We ran PBEsol on BeO (space group F-43m) and found that its total energy with respect to the P42/mnm structure is -12.34 meV atom⁻¹. We ran r2SCAN+D3(BJ)-ATM on CO2 (space group Pbcn) and found that its total energy with respect to the P42/mnm structure is 4.43 meV atom⁻¹. When 2H-TaS<sub>2</sub> is calculated with RPA@r2SCAN, the total energy with respect to the P42/mnm structure is -179.0 meV atom⁻¹. We ran SG4 on CSe<sub>2</sub> (space group P4<sub>2</sub>/mnm) (initial structure: P41212) (remark: doubtful: it includes the strain energy of another functional's geometry) and found that its total energy with respect to the P42/mnm structure is -3.06 meV atom⁻¹. We ran r²SCAN on alpha-KrF<sub>2</sub> (remark: doubtful: it includes the strain energy of another functional's geometry) and found that its total energy with respect to the P42/mnm structure is -10.20 meV atom⁻¹.